Formula & Case & Theory & Remark & Result \\
\hline
Si(nPr)Cl3 adsorbed on Si(100)-(2×1), with one Cl on each dimer atom & undissociated, 0.85 molecules/nm² & ωB97M-V//r2SCAN+rVV10 & not checked against measurements & adsorption energy (negative if bound) -0.46 eV \\
O$_{2}$/α-cristobalite SiO$_{2}$(101) with 4.9 Si–CH$_{3}$ nm⁻² & undissociated, 0.61 molecules/nm² & HSE06-D3//r2SCAN+rVV10 & not checked against measurements; at best metastable, as a reacted form is lower in r2SCAN+rVV10 & adsorption energy (negative if bound) -0.07 eV \\
SiCl$_{4}$/Ag(111), clean surface & undissociated, 0.87 molecules/nm² & r2SCAN+rVV10 & this method missed its lab check; at best metastable, as a reacted form is lower in r2SCAN+rVV10 & adsorption energy (negative if bound) -0.51 eV \\
SiO adsorbed on Mo(110) & - & optB88-vdW//rev-vdW-DF2 & the same calculation in rev-vdW-DF2 missed its lab check & adsorption energy E$_{ads}$ (negative = bound) -3.25 eV; formation energy E$_{f}$ with respect to gaseous H$_{2}$O, SiH$_{4}$ and H$_{2}$ -2.03 eV \\
AlMe2Cl adsorbed on β-Si3N4(0001) with 6.0 F and 6.0 NH per nm² & coverage 0.67 per nm², intact & RPBE-D3//r2SCAN+rVV10 & not checked against measurements; counts from the monomer, though the vapour can be largely dimers & adsorption energy (negative if bound) -0.72 eV \\
BH$_{3}$* on Ru(10-15) & - & rev-vdW-DF2 & this method missed its lab check & adsorption energy E$_{ads}$ (negative = bound) -2.91 eV \\
acetylacetone (enol) adsorbed on bare bixbyite In2O3(111) & undissociated, 0.56 molecules/nm² & rev-vdW-DF2//r2SCAN+rVV10 & at best metastable, as a reacted form is lower in r2SCAN+rVV10 & adsorption energy (negative if bound) -1.30 eV \\
SiMe3(NMe2) adsorbed on hydroxylated hexagonal La2O3(0001), with 10.0 OH per nm² & undissociated, 0.83 molecules/nm² & HSE06-D3//r2SCAN+rVV10 & not checked against measurements; one of several forms of this termination; the surface is metastable, as it has a lower form & adsorption energy (negative if bound) -0.97 eV \\
Zr(NMe2)4 adsorbed on bare Ta(110) & undissociated, 0.81 molecules/nm² & r2SCAN+rVV10 & this method missed its lab check & adsorption energy (negative if bound) -3.69 eV \\
MoCl5 adsorbed on bare bixbyite Y2O3(111) & coverage 0.52 per nm², intact & HSE06-D3//r2SCAN+rVV10 & not checked against measurements; at best metastable, as a reacted form is lower in r2SCAN+rVV10 & adsorption energy (negative if bound) -4.52 eV \\
C$_{2}$H$_{4}$ on Si-terminated Mo$_{3}$Si(110) & - & optB88-vdW//rev-vdW-DF2 & the same calculation in rev-vdW-DF2 missed its lab check & adsorption energy E$_{ads}$ (negative = bound) -0.76 eV; formation energy w.r.t. CH$_{4}$(g) + H$_{2}$(g) 1.55 eV \\
amorphous Si$_{2}$N$_{2}$O surface (NH$_{2}$: 1.7 nm⁻², OH: 3.4 nm⁻², NH: 3.4 nm⁻²) with adsorbed HCOOH & undissociated, 0.85 molecules/nm² & HSE06-D3//r2SCAN+rVV10 & not checked against measurements; one small patch, and a learned potential made the glass; the surface is metastable, as it has a lower form & adsorption energy (negative if bound) -0.93 eV \\
MoF6 adsorbed on TiN(111), with a full layer of O in the places of the next N & coverage 1.08 per nm², intact & rev-vdW-DF2 & not checked against measurements; an idealized termination; a bond of the surface opens & adsorption energy (negative if bound) -1.07 eV \\
SF$_{6}$/hydroxylated α-Al$_{2}$O$_{3}$(0001), bridging OH density 15.3 nm⁻² & undissociated, 0.73 molecules/nm² & r2SCAN+rVV10 & not checked against measurements & adsorption energy (negative if bound) -0.27 eV \\
Ru(EtCp)2 adsorbed on fluorinated wurtzite ZnO(10-10), with 11.9 F per nm² & undissociated, 0.50 molecules/nm² & rev-vdW-DF2//r2SCAN+rVV10 & not checked against measurements; the surface is metastable, as it has a lower form; a bond of the surface opens & adsorption energy (negative if bound) -1.38 eV \\
SiI$_{4}$(ads) on a-HfO$_{2}$, OH site density 6.7 /nm² & undissociated, 0.84 molecules/nm² & r2SCAN+rVV10 & not checked against measurements; one small patch, and a learned potential made the glass; at best metastable, as a reacted form is lower in r2SCAN+rVV10 & adsorption energy (negative if bound) -1.58 eV \\
Rh(EtCp)(cod) adsorbed on Rh(111) precovered with 1.3 (EtCp) per nm² & 1.57 nm² cell, cod: 1,5-cyclooctadiene & r2SCAN+rVV10//rev-vdW-DF2 & the same calculation in rev-vdW-DF2 missed its lab check on clean surfaces; the slab's lower magnetic state isn't used & adsorption energy E$_{ads}$ (negative = bound) -1.59 eV; adsorption energy difference from the bare surface (positive if weaker) 0.37 eV \\
CH$_{3}$NC(CH$_{3}$)NCO* on Cu(111) & - & rev-vdW-DF2 & this method missed its lab check & adsorption energy E$_{ads}$ (negative = bound) -1.22 eV; formation energy with CH$_{4}$(g), NH$_{3}$(g), H$_{2}$O(g) and H$_{2}$(g) as reference species 5.34 eV \\
AlF$_{3}$* on Ir(111) & - & rev-vdW-DF2 & this method missed its lab check & adsorption energy E$_{ads}$ (negative = bound) -1.23 eV; formation energy with Al(s), HF(g) and H$_{2}$(g) as reference states -4.96 eV \\
GaEt3 adsorbed on bare RuAl(110) & undissociated, 1.00 molecules/nm² & rev-vdW-DF2 & the same calculation in r2SCAN+rVV10 missed its lab check; partly dissociated, with a bond stretched by over 18%; at best metastable, as a reacted form is lower in r2SCAN+rVV10 & adsorption energy (negative if bound) -2.08 eV \\
SiH4 adsorbed on a free sheet of graphene & coverage 0.77 per nm², intact & rev-vdW-DF2//r2SCAN+rVV10 & not checked against measurements & adsorption energy (negative if bound) -0.21 eV \\
CH$_{3}$CHCH$_{2}$ adsorbed on (10-11)-oriented ε-TaN terminated by nitrogen atoms & - & rev-vdW-DF2 & this method missed its lab check & adsorption energy E$_{ads}$ (negative = bound) -2.08 eV; formation energy w.r.t. CH$_{4}$(g) + H$_{2}$(g) 0.75 eV \\
SiMe3Cl adsorbed on 4H-SiC(0001), with one H on each top Si atom & undissociated, 1.02 molecules/nm² & rev-vdW-DF2//r2SCAN+rVV10 & not checked against measurements & adsorption energy (negative if bound) -0.28 eV \\
SiH$_{2}$Cl$_{2}$ on clean Ge(100)-p(2×2) with buckled dimers & undissociated, 0.78 molecules/nm² & rev-vdW-DF2//r2SCAN+rVV10 & the same calculation in r2SCAN+rVV10 missed its lab check; at best metastable, as a reacted form is lower in r2SCAN+rVV10 & adsorption energy (negative if bound) -0.40 eV \\
SiMe3(OH) adsorbed on bare anatase TiO2(101) & undissociated, 0.86 molecules/nm² & r2SCAN+rVV10 & not checked against measurements & adsorption energy (negative if bound) -1.34 eV \\
O$_{2}$/Ni(111), clean surface & undissociated, 1.20 molecules/nm² & rev-vdW-DF2 & the same calculation in r2SCAN+rVV10 missed its lab check; at best metastable, as a reacted form is lower in r2SCAN+rVV10 & adsorption energy (negative if bound) -1.67 eV \\
IrF$_{5}$ adspecies on the Si-terminated (011) surface of IrSi (cell axes b < a < c) & - & r2SCAN+rVV10//rev-vdW-DF2 & the same calculation in rev-vdW-DF2 missed its lab check; some starts fell apart, so it may be short-lived & adsorption energy E$_{ads}$ (negative = bound) -6.37 eV; formation energy with Ir(s), HF(g) and H$_{2}$(g) as reference states -0.05 eV \\
BCl$_{3}$ on clean InP(110) & undissociated, 0.68 molecules/nm² & HSE06-D3//r2SCAN+rVV10 & the same calculation in r2SCAN+rVV10 missed its lab check & adsorption energy (negative if bound) -1.63 eV \\
AlMe2(OiPr) adsorbed on a free monolayer of MoS2 & undissociated, 0.72 molecules/nm² & rev-vdW-DF2//r2SCAN+rVV10 & not checked against measurements; counts from the monomer, though the vapour can be largely dimers & adsorption energy (negative if bound) -0.64 eV \\
HexSH adsorbed on bare RuO2(110) & undissociated, 0.85 molecules/nm² & vdW-DF2 & the same calculation in r2SCAN+rVV10 missed its lab check; at best metastable, as a reacted form is lower in r2SCAN+rVV10 & adsorption energy (negative if bound) -1.94 eV \\
adsorbed O$_{2}$ on the clean p(2×2)-reconstructed Si$_{0.5}$Ge$_{0.5}$(100) surface with buckled dimers & undissociated, 0.82 molecules/nm² & HSE06-D3//r2SCAN+rVV10 & the same calculation in r2SCAN+rVV10 missed its lab check; one random arrangement of the alloy; at best metastable, as a reacted form is lower in r2SCAN+rVV10 & adsorption energy (negative if bound) -2.18 eV \\